The Si–O complex (Si_Zr–O_i) in baddeleyite (zirconia) (charge +1, spin 1/2, about C1 symmetry, nucleus: O with 1 O at 1.32 Å and 2 Zr at 2.24 to 2.55 Å, 1.32 Å from the atom with the most spin) was studied in r2SCAN on HSE06 geometries, where its electric quadrupole interaction constant eQV_zz/h of O-17 equals -15.0 MHz and its Voronoi spin population of the atom equals 0.332 electrons. The Cl–Ge complex (Cl_O–Ge_Al) in alpha-alumina (charge +1, spin 1/2, about C1 symmetry, nucleus: O with 3 Al at 1.86 to 1.97 Å and 1 Ge at 2.21 Å, 2.21 Å from the atom with the most spin) was studied in hybrid DFT (HSE06) (remark: this charge is never the stable one; the sign means little, as η is near 1), where its electric quadrupole interaction constant eQV_zz/h of O-17 equals -2.05 MHz and its asymmetry parameter η equals 0.97.